{"compound": "Co₂IrB", "space_group": "#62", "method": "r2SCAN", "largest atomic moment [μB]": 1.66, "magnetisation [T]": 1.01, "size of the spin polarisation at Fermi level [%]": 59, "lead of parallel spins over the best other order [meV per magnetic atom]": 39}
{"compound": "CsZn₅GaS₇", "space_group": "#31", "method": "r2SCAN+rVV10", "calculated band gap [eV]": 1.48}